We ran r²SCAN on the (11-20) NiZr2P2 surface [P6_3/mmc, #194] (3.7 Å film) and found that its electronic density of states near the Fermi level (within about 0.2 eV) is 0.784 states/eV per atom.

When the (100) CuZrSiP surface [P4/nmm, #129] (5.3 Å film) is calculated with PBEsol, the electronic density of states near the Fermi level (within about 0.2 eV) is 0.738 states/eV per atom.

We ran HISS on the (010) MoBa3O6 surface [C2/m, #12] (9.1 Å film) (remark: doubtful: the cells may differ in a second way, such as a distortion that only some of them made, so their differences needn't come from the stated change) and found that its computed band gap is 3.55 eV.

When BiSc8SbTe6 [Immm, #71] is calculated with r²SCAN, the volume per atom is 25.8 Å³/atom.

When In3AuSr2 [Cm, #8] is calculated with PET-OMat-S (machine-learned potential), the lowest ω_opt(Γ) (< 0 if imaginary) is 48.23 cm⁻¹.

We ran HISS on Ti substituting for W (site 1 of 4) in Ta2W4CN5 [P3m1] (25% Ti) and found that its electronic density of states near the Fermi level (within about 0.4 eV) is 0.212 states/eV per atom.

We ran PET-MAD-S 1.6 (machine-learned potential) on ruthenium substituting for silicon in tantalum disilicide [P3_212, #153] (1 in 18) and found that its substitutional energy is 1.11 eV.

When the (001) NbAl2KO6 surface [C2/c, #15] (8.5 Å film) is calculated with PBEsol, the E_vac − E_VBM is 6.01 eV.

When the (11-20) surface of HgZn2S2Se [P3m1] (4.0 Å film) is calculated with SCAN+rVV10, the computed smallest direct gap is 2.283 eV.

We ran PBEsol on molybdenum substituting for hafnium in dihafnium sulfide [P6_3/mmc, #194] (1 in 16) and found that its substitutional energy is 1.80 eV.

When TiWC2 [P31m, #157] is calculated with MACE-MPA-0 (machine-learned potential), the volume per atom is 11.4 Å³/atom.

When a neutral vacant antimony site in In3AgSb2Te2 [P-4m2, #115] (32-atom cell, from the pure elements) is calculated with SevenNet-0 (machine-learned potential) (remark: doubtful), the E_form is 1.39 eV.

We ran AM05 on gallium substituting for germanium in Ru4Ca3Ge4 [I-43m, #217] (1 in 12) (remark: doubtful: it includes the strain energy of another functional's geometry) and found that its substitutional energy is 0.60 eV.

When Al2InScN4 [R-3m, #166] is calculated with PET-MAD-S 1.6 (machine-learned potential), the bulk modulus is 224 GPa.

When the (110) surface of Ta4Rh5In [P4/mmm] (6.1 Å film) is calculated with HSE06 (remark: doubtful: it includes the strain energy of another functional's geometry), the surface energy σ is 2.40 J m-2.

When neutral interstitial lithium in HgNiF6 [R-3, #148] (32-atom cell) is calculated with PBEsol+U, the total spin magnetic moment of the cell is 1 μ_B and the largest single-site spin moment (m_max) is 0.492 μ_B.

We ran PBEsol on BaGa2O4 [P6322] (remark: doubtful) and found that its mh* (harmonic average over directions) is 0.929 m_e.

We ran PBEsol on carbon substituting for boron in Co3FeYB [P6/mmm, #191] (1 in 6) and found that its substitutional energy is 0.67 eV.

When Cd2Zn4S2TeSe3 [Cm] is calculated with mTASK, the mh* (harmonic average over directions) is 0.361 m_e.

We ran MACE-MPA-0 (machine-learned potential) on the (110) surface of CaZnIn4 [Cmcm] (8.6 Å film) and found that its surface energy σ is 0.51 J m-2.

When the (001) SrRbCl3 surface [Pnma, #62] (7.6 Å film) is calculated with r²SCAN, the E_vac − E_VBM is 6.95 eV.

We ran HSE06 on CdCaCu4Si2Te8 [Amm2, #38] and found that its volume per atom is 29.1 Å³/atom.

When the (100) In4Co2Sc5 surface [Pbam, #55] (7.5 Å film) is calculated with HSE06, the computed band gap is 0.00 eV.

We ran PBEsol on IrO2 [Pa-3] (remark: doubtful: the average over energy may be far from the value at the Fermi level itself, and can even change the other way) and found that its electronic density of states near the Fermi level (within about 0.4 eV) is 0.614 states/eV per atom.